First-principles data

Formula  Case  Theory  Remark  Mn-centred 3d character of the orbital holding the additional electron in the structurally relaxed anion [%]  N-centred 2p character of the orbital holding the additional electron in the structurally relaxed anion [%]  C-centred 2p character of the orbital holding the additional electron in the structurally relaxed anion [%]  O-centred 2p character of the orbital holding the additional electron in the structurally relaxed anion [%]  Share of the attached electron's orbital in the relaxed anion not accounted for by the isolated atoms' occupied shells [%]  Root-mean-square radius of the excess electron's orbital at the optimized anion geometry [Å]
gaseous MnCp(CO)(N2)  name: carbonyl(cyclopentadienyl)(dinitrogen)manganese  ωB97M-V//ωB97X-D3(BJ)  spin-contaminated  38  38  15  4  5  1.9